compound & symmetry & case & functional & result \\
\hline
zinc-blende ZnS & - & - & r2SCAN & r2SCAN-BTE phonon thermal conductivity at room temperature, maximised over all directions 36.06 W/mK \\
MgBe$_2$Se$_3$ & Cmc2$_1$, orthorhombic & temperature: 300 & r2SCAN & r2SCAN-BTE phonon thermal conductivity at room temperature, maximised over all directions 21.14 W/mK; r2SCAN-BTE orientationally averaged lattice thermal conductivity at room temperature in the isotopically pure limit 22.48 W/mK; four-phonon scattering rate of heat-carrying phonons normalized to their total rate at room temperature (Boltzmann equation, r2SCAN functional) 6.8 %; Λ$_{50}$ at room temperature (phonon BTE, r2SCAN) 188.2 nm; κ$_L$ along a at room temperature (BTE, r2SCAN) 18.37 W/mK; r2SCAN lattice thermal conductivity κ$_L$ in the b direction at room temperature from the phonon Boltzmann equation 20.97 W/mK \\
Ag2ZnIn2S5 & Cm & - & r²SCAN+rVV10 & r2SCAN-BTE phonon thermal conductivity at room temperature, maximised over all directions 1.69 W/mK \\
Cu4ZrTe4 & I-42m & - & r2SCAN & r2SCAN-BTE phonon thermal conductivity at room temperature, maximised over all directions 3.16 W/mK \\
double perovskite La$_2$MgGeO$_6$ & - & - & r2SCAN & r2SCAN-BTE phonon thermal conductivity at room temperature, maximised over all directions 3.80 W/mK \\
ordered Cd$_{0.8}$Zn$_{0.2}$Se & I$\bar{4}$, tetragonal & temperature: 300, grain: 50 & r²SCAN+rVV10 & r2SCAN-BTE phonon thermal conductivity at room temperature, maximised over all directions 4.89 W/mK; r2SCAN-BTE orientationally averaged lattice thermal conductivity at room temperature in the isotopically pure limit 4.67 W/mK; four-phonon scattering rate of heat-carrying phonons normalized to their total rate at room temperature (Boltzmann equation, r2SCAN functional) 25.1 %; Λ$_{50}$ at room temperature (phonon BTE, r2SCAN) 149.2 nm; κ$_L$ along a at room temperature (BTE, r2SCAN) 4.89 W/mK; r2SCAN lattice thermal conductivity κ$_L$ in the b direction at room temperature from the phonon Boltzmann equation 4.89 W/mK \\
Al$_2$GeS & I$\bar{4}$2d, tetragonal & - & r2SCAN & r2SCAN-BTE phonon thermal conductivity at room temperature, maximised over all directions 17.42 W/mK \\
TlNbO4 & C2/c & temperature: 300 & r2SCAN & r2SCAN-BTE phonon thermal conductivity at room temperature, maximised over all directions 3.01 W/mK; r2SCAN-BTE orientationally averaged lattice thermal conductivity at room temperature in the isotopically pure limit 2.33 W/mK; four-phonon scattering rate of heat-carrying phonons normalized to their total rate at room temperature (Boltzmann equation, r2SCAN functional) 15.9 %; Λ$_{50}$ at room temperature (phonon BTE, r2SCAN) 3.1 nm; κ$_L$ along a at room temperature (BTE, r2SCAN) 2.74 W/mK; r2SCAN lattice thermal conductivity κ$_L$ in the b direction at room temperature from the phonon Boltzmann equation 1.27 W/mK \\
ordered Ge$_{0.125}$Si$_{0.875}$O$_2$ & Immm, orthorhombic & - & r2SCAN & r2SCAN-BTE phonon thermal conductivity at room temperature, maximised over all directions 49.92 W/mK \\
CoP$_2$ & P2$_1$/c, monoclinic & - & r2SCAN & r2SCAN-BTE phonon thermal conductivity at room temperature, maximised over all directions 64.72 W/mK \\
defect chalcopyrite CdAl2Se4 & I-4 & - & r²SCAN+rVV10 & r2SCAN-BTE phonon thermal conductivity at room temperature, maximised over all directions 4.92 W/mK \\
ScIn$_3$S$_6$ & R3, rhombohedral & - & r²SCAN+rVV10 & r2SCAN-BTE phonon thermal conductivity at room temperature, maximised over all directions 3.36 W/mK \\
monazite-type SrSeO$_4$ & - & - & r2SCAN & r2SCAN-BTE phonon thermal conductivity at room temperature, maximised over all directions 1.75 W/mK \\
ilmenite-type MgGeO$_3$ & R$\bar{3}$, rhombohedral & - & r2SCAN & r2SCAN-BTE phonon thermal conductivity at room temperature, maximised over all directions 18.22 W/mK; relative increase in r²SCAN κ$_{lat}$ at room temperature on removing phonon-isotope scattering 2.71 % \\
Ga5SnSb3Te & P1 & - & r²SCAN+rVV10 & r2SCAN-BTE phonon thermal conductivity at room temperature, maximised over all directions 14.22 W/mK \\
Nd$_2$Pd$_2$O$_5$ & P4$_2$/m, tetragonal & - & r2SCAN & r2SCAN-BTE phonon thermal conductivity at room temperature, maximised over all directions 9.63 W/mK \\
zinc-blende CdS & F-43m & - & r2SCAN & r2SCAN-BTE phonon thermal conductivity at room temperature, maximised over all directions 15.21 W/mK \\
CdGaPS & P3m1, trigonal & temperature: 300 & r2SCAN & r2SCAN-BTE phonon thermal conductivity at room temperature, maximised over all directions 21.24 W/mK; r2SCAN-BTE orientationally averaged lattice thermal conductivity at room temperature in the isotopically pure limit 21.20 W/mK; four-phonon scattering rate of heat-carrying phonons normalized to their total rate at room temperature (Boltzmann equation, r2SCAN functional) 17.0 %; Λ$_{50}$ at room temperature (phonon BTE, r2SCAN) 171.1 nm; κ$_L$ along a at room temperature (BTE, r2SCAN) 21.24 W/mK; r2SCAN lattice thermal conductivity κ$_L$ in the b direction at room temperature from the phonon Boltzmann equation 21.24 W/mK \\
BaRh$_2$Si$_9$ & C2/c, monoclinic & - & r2SCAN & r2SCAN-BTE phonon thermal conductivity at room temperature, maximised over all directions 7.22 W/mK; relative increase in r²SCAN κ$_{lat}$ at room temperature on removing phonon-isotope scattering 0.83 % \\
kesterite Cu$_2$ZnSiTe$_4$ & - & temperature: 300 & r2SCAN & r2SCAN-BTE phonon thermal conductivity at room temperature, maximised over all directions 7.78 W/mK; r2SCAN-BTE orientationally averaged lattice thermal conductivity at room temperature in the isotopically pure limit 7.94 W/mK; four-phonon scattering rate of heat-carrying phonons normalized to their total rate at room temperature (Boltzmann equation, r2SCAN functional) 14.0 %; Λ$_{50}$ at room temperature (phonon BTE, r2SCAN) 127.9 nm; κ$_L$ along a at room temperature (BTE, r2SCAN) 7.78 W/mK; r2SCAN lattice thermal conductivity κ$_L$ in the b direction at room temperature from the phonon Boltzmann equation 7.78 W/mK \\
InGeSe & R$\bar{3}$m, rhombohedral & - & r²SCAN+rVV10 & r2SCAN-BTE phonon thermal conductivity at room temperature, maximised over all directions 16.22 W/mK \\
Ga$_3$O$_3$N & R$\bar{3}$m, rhombohedral & - & r2SCAN & r2SCAN-BTE phonon thermal conductivity at room temperature, maximised over all directions 15.62 W/mK \\
MgCdTe2 & P-4m2 & - & r²SCAN+rVV10 & r2SCAN-BTE phonon thermal conductivity at room temperature, maximised over all directions 5.51 W/mK; relative increase in κ$_{ph}$ at room temperature with all elements monoisotopic (r²SCAN including dispersion forces) 2.13 % \\
Mg2PN3 & Cmc21 & - & r2SCAN & r2SCAN-BTE phonon thermal conductivity at room temperature, maximised over all directions 30.62 W/mK; relative increase in r²SCAN κ$_{lat}$ at room temperature on removing phonon-isotope scattering 2.5 % \\
Cd3InAlO6 & R3m & - & r2SCAN & r2SCAN-BTE phonon thermal conductivity at room temperature, maximised over all directions 8.84 W/mK \\
Zn2Al2S5 & C2 & temperature: 300, grain: 20 & r2SCAN & r2SCAN-BTE phonon thermal conductivity at room temperature, maximised over all directions 10.43 W/mK; r2SCAN-BTE orientationally averaged lattice thermal conductivity at room temperature in the isotopically pure limit 9.18 W/mK; four-phonon scattering rate of heat-carrying phonons normalized to their total rate at room temperature (Boltzmann equation, r2SCAN functional) 6.2 %; Λ$_{50}$ at room temperature (phonon BTE, r2SCAN) 216.0 nm; κ$_L$ along a at room temperature (BTE, r2SCAN) 10.40 W/mK; r2SCAN lattice thermal conductivity κ$_L$ in the b direction at room temperature from the phonon Boltzmann equation 8.40 W/mK \\
ZnInPS & R3m, rhombohedral & - & r2SCAN & r2SCAN-BTE phonon thermal conductivity at room temperature, maximised over all directions 15.18 W/mK \\
Ga$_2$AlN$_3$ & Imm2, orthorhombic & - & r2SCAN & r2SCAN-BTE phonon thermal conductivity at room temperature, maximised over all directions 149.62 W/mK \\
Cd$_2$SiO$_4$ & Pnma, orthorhombic & - & r2SCAN & r2SCAN-BTE phonon thermal conductivity at room temperature, maximised over all directions 2.39 W/mK \\
Cs$_2$P$_2$S$_6$ & Immm, orthorhombic & - & r²SCAN+rVV10 & r2SCAN-BTE phonon thermal conductivity at room temperature, maximised over all directions 1.08 W/mK \\
Cu2CdSiSe4 & I-42m & temperature: 300 & r²SCAN+rVV10 & r2SCAN-BTE phonon thermal conductivity at room temperature, maximised over all directions 3.39 W/mK; r2SCAN-BTE orientationally averaged lattice thermal conductivity at room temperature in the isotopically pure limit 3.26 W/mK; four-phonon scattering rate of heat-carrying phonons normalized to their total rate at room temperature (Boltzmann equation, r2SCAN functional) 21.0 %; Λ$_{50}$ at room temperature (phonon BTE, r2SCAN) 111.9 nm; κ$_L$ along a at room temperature (BTE, r2SCAN) 3.39 W/mK; r2SCAN lattice thermal conductivity κ$_L$ in the b direction at room temperature from the phonon Boltzmann equation 3.39 W/mK \\
NdScCl$_3$ & C2/m, monoclinic & - & r²SCAN+rVV10 & r2SCAN-BTE phonon thermal conductivity at room temperature, maximised over all directions 7.68 W/mK \\